AsGa2In2Sb3 in P3m1, #156 / PBEsol / formation energy: -0.1 eV per atom
RuCuO4 in Pnc2, neutral Cu-on-Ru antisite, 24-atom cell / AM05 / density of states within about 0.4 eV of the Fermi level: 0.646 states/eV per atom
Ca3IrIn3Ge2 in P-62m / HSE06 / density of states within about 0.2 eV of the Fermi level: 0.526 states/eV per atom
L12 Ir3V, point defect As_Ir, x_As = 16.7% / r²SCAN / density of states within about 0.4 eV of the Fermi level: 0.649 states/eV per atom / spin polarisation near the Fermi level: 45.64 % / net spin moment of the cell: 1.838 μB / largest spin moment on one atom: 0.998 μB
Sc2Zn (100) in Pnma, #62, d_slab = 6.1 Å / r²SCAN / mean distance to the nearest neighbour: 2.777 Å / distance between the film's outermost nuclei: 5.793 Å / shortest distance between two atoms: 2.678 Å
CsLi4O8Rb3Si2 in P1, #1 / r²SCAN / formation energy: -2.4 eV per atom
INaO6Pb2 in P2_1/c, #14, point defect N_O (site 3 of 3), 1 out of 24 / evGW@r2SCAN / calculated widest gap near the Fermi level: 2.772 eV / calculated gap between filled and empty levels: 2.772 eV
AuSnSrZn2 in I4mm, #107 / PBEsol / volume: 22 Å³ per atom